Q: What does PBEsol give for Nb-doped polar orthorhombic (Pca2_1) Hf$_{0.5}$Zr$_{0.5}$O$_{2}$ with Nb on 12.5% of the cation sites and compensating vacancies on 3.12% of the cation sites (0 GPa, one Zr$_{14}$Hf$_{13}$Nb$_{4}$O$_{64}$ quasirandom supercell, spatially uniform +P to −P switching, tetragonal pathway) (remark: not checked against measurements; the tetragonal structure is no minimum here, so the path may pass by others)?
A: The energy of the reversed state relative to the start, with the dopants left in place is 5.3 meV per formula unit and the spontaneous polarization (half the charge switched along c) is 55.9 μC/cm².